DFT (LDA) gives TaWO4 [Pmmm] a calculated energy band gap of 0.00 eV.
As measured, bulk ZnSe0.5Te0.5 (alloy, F-43m) has a band gap of 2.3 eV. HSE06@PBE gives the (11-20) surface of Zn2SeTe [P3m1] (8.4 Å film) a calculated energy band gap of 2.62 eV.
In experiments on Si0.5Ge0.5 (alloy, amorphous), the optical gap is 1.43 eV (film, hydrogenated a-Si,Ge:H, about 50 at.% Ge, magnetron sputtered, Tauc plot). HSE06@PBE gives the (1 1 0) surface of zincblende SiGe (4.0 Å film with H-terminated surfaces) a calculated energy band gap of 2.93 eV.
HSE06+D3(BJ) predicts that K$_{4}$Se$_{5}$S [Cm] has a calculated energy band gap of 1.59 eV.